Computed values

1. gaseous VCl3(OSiMe3)⁻, triplet, anion of: trichloro(trimethylsiloxo)vanadium: ωB97X-D3(BJ) trimethylsiloxo-ligand Hirshfeld spin population 0.05